Computed values

We ran G0W0@ωB97X-D3(BJ)//ωB97X-D3(BJ) on gaseous Co(CO)(NO)(SMe2) (name: carbonyl(dimethyl sulfide)(nitrosyl)cobalt) (remark: not checked against measurements; spin-contaminated) and found that its IE of occupied level 31, numbered from the top with degenerate levels merged is 21.5 eV, its IE of occupied level 32, numbered from the top with degenerate levels merged is 23.7 eV, its IE of occupied level 33, numbered from the top with degenerate levels merged is 26.1 eV, its IE of occupied level 34, numbered from the top with degenerate levels merged is 33.5 eV and its IE of occupied level 35, numbered from the top with degenerate levels merged is 34.4 eV.